DFT results

Compound; Symmetry; Case; Method; Remark; Result
tetragonal Fe4CoAl5; #123; Mn-on-Co substitution, 1 in 4; BEEF-vdW; doubtful: it includes the strain energy of another functional's geometry; substitution energy 0.74 eV
tetragonal Ca2Ir2GaSi; #99; neutral Ir-on-Ca antisite defect (8-fold site), 24-atom cell; HSE06; -; average DOS within approximately ±0.4 eV of the Fermi level 0.249 states/eV per atom
triclinic Zr2IrP; #2; Nb-on-Zr substitution (next to 3 Ir and 4 P), 1 in 16; r²SCAN; -; average DOS within approximately ±0.4 eV of the Fermi level 0.611 states/eV per atom
tetragonal Mn2GeSe4; #121; (101) slab, 15.2 Å film; SevenNet-0 (machine-learned potential); not the ground state; specific surface energy 0.31 J/m²
CaRhSb2; P4/nmm; (100) surface, 4.3 Å film; HSE06; doubtful: it includes the strain energy of another functional's geometry; specific surface energy 0.66 J/m²
tetragonal NbW3Si8; #123; As-on-Si substitution (site 4 of 4), 1 in 32; r2SCAN+SOC; -; substitution energy 0.28 eV
MgI2; P3m1; -; HSE06+D3; -; calculated smallest valence-to-conduction band gap at the same k-point 4.796 eV
tetragonal Zn2PBr; #122; -; mBEEF; -; electron band mass 0.21 m0